Simulation summary

hexagonal ZrCuAl (P-6m2, No. 187), (11-20) face, 6.3 Å thin film by WC -> workfunction 3.9 eV
monoclinic Ta2W3Si10 (C2/m, No. 12), (1 0 0) face, 12.5 Å thin film by r2SCAN+rVV10 -> workfunction 4.7 eV
tetragonal Hf3RuPd2 (P4/mmm, No. 123), (1 1 0) face, 6.8 Å thin film by HSE06 hybrid DFT -> workfunction 4.0 eV
orthorhombic MnCo2 (Cmcm, No. 63), (0 0 1) face, 3.9 Å thin film by vdW-DF2 -> workfunction 5.4 eV
cubic Ti2CoCu (Fm-3m, No. 225), (1 1 0) face, 6.3 Å thin film by vdW-DF3-opt2 -> workfunction 4.2 eV
tetragonal CaCo2Sb2 (I4/mmm, No. 139), (1 0 1) face, 11.8 Å thin film by r2SCAN meta-GGA -> workfunction 4.8 eV
orthorhombic LaAuGaAl2 (Imm2, No. 44), (1 0 0) face, 8.6 Å thin film by r2SCAN meta-GGA -> workfunction 4.0 eV
tetragonal Fe2Pt3Ni (P4/mmm, No. 123), (1 1 0) face, 7.6 Å thin film by r2SCAN meta-GGA -> workfunction 5.0 eV